Computed values

formula & space group & functional & result \\
\hline
Pd$_{6}$Au$_{5}$In & No. 71 & r²SCAN & resistivity × MFP, worst axis 14.8 ×10⁻¹⁶ Ω m² \\
MgIrAs & No. 189 & r²SCAN & resistivity × MFP, worst axis 115 ×10⁻¹⁶ Ω m² \\
La$_{2}$Zn$_{2}$In & No. 65 & r²SCAN & resistivity × MFP, worst axis 19.9 ×10⁻¹⁶ Ω m²; transport spin polarization P$_{t}$ -4 % \\
Ba$_{2}$Ga$_{5}$Ge$_{3}$ & No. 115 & r²SCAN & resistivity × MFP, worst axis 315 ×10⁻¹⁶ Ω m² \\
Y$_{2}$RhIrB$_{2}$N$_{2}$ & No. 115 & r²SCAN & resistivity × MFP, worst axis 38.2 ×10⁻¹⁶ Ω m² \\
Sr3Pt2Au2Ge4 & Immm & r²SCAN & resistivity × MFP, worst axis 69.8 ×10⁻¹⁶ Ω m² \\
Ta$_{2}$RuTe$_{4}$ & No. 2 & r2SCAN+rVV10 & resistivity × MFP, worst axis 65.1 ×10⁻¹⁶ Ω m² \\
Ti$_{2}$Te & No. 63 & r²SCAN & resistivity × MFP, worst axis 19.1 ×10⁻¹⁶ Ω m² \\
SrCoAuP & P4/nmm & r²SCAN & resistivity × MFP, worst axis 57.1 ×10⁻¹⁶ Ω m² \\
Ba$_{2}$CuAl & No. 160 & r2SCAN+rVV10 & resistivity × MFP, worst axis 40.8 ×10⁻¹⁶ Ω m²; transport spin polarization P$_{t}$ 1 % \\
ZrPd5Zn & P4/mmm & r²SCAN & resistivity × MFP, worst axis 17.1 ×10⁻¹⁶ Ω m² \\
ScZr$_{2}$Ga$_{2}$ & No. 127 & r²SCAN & resistivity × MFP, worst axis 22.6 ×10⁻¹⁶ Ω m²; transport spin polarization P$_{t}$ 52 % \\